[transition-state theory on r²SCAN+rVV10] pristine W(110), (tert-butylimido)tris(dimethylamido)tantalum adsorbed on a full inhibitor layer of aniline (bound by aniline → C6H6N* + ½ H2; 2.7 per nm²), less one molecule per cell,, 1.48 nm² cell, gas at 10 Pa (remark: not checked against measurements; its electronic state is in doubt; with estimated vibrations): log10 of the equilibrium fractional coverage by the intact molecule, ignoring reactions (250 °C) = -5.2
[transition-state theory on optB88-vdW//r²SCAN+rVV10] pristine Cu(111), HfCl4 adsorbed on a full inhibitor layer of thiophene (bound by thiophene → C4H3S* + ½ H2; 4.7 per nm²), 1.48 nm² cell, gas at 10 Pa (remark: not checked against measurements; with estimated vibrations): log10 of the equilibrium fractional coverage by the intact molecule, ignoring reactions (250 °C) = -8.5
[transition-state theory on r²SCAN+rVV10] pristine Ru(0001), tricarbonyl(trimethylenemethane)ruthenium adsorbed on a full inhibitor layer of FC6H4NH2 (bound by FC6H4NH2 → C6H5NF* + ½ H2; 2.5 per nm²), 1.57 nm² cell, gas at 10 Pa (remark: not checked against measurements; with estimated vibrations): log10 of the equilibrium fractional coverage by the intact molecule, ignoring reactions (250 °C) = -7.7
[transition-state theory on ωB97M-V//r²SCAN+rVV10] amorphous HfO2 with 6.7 OH per nm², tris(methylcyclopentadienyl)yttrium adsorbed, 1.19 nm² cell, gas at 10 Pa (remark: not checked against measurements; crowded by its periodic images; one patch of a glass that a learned potential made): log10 of the equilibrium fractional coverage by the intact molecule, ignoring reactions (250 °C) = -0.5